At the GGA-PBEsol level, GeSi2O6 (C2) (-2.4% uniaxial strain along [001]) shows a mean electron mass of 0.53 electron masses.
At the GGA-PBE level, a sheet of SnSeTe shows a density of states within about 0.2 eV of the Fermi level of 0.661 states/eV per atom.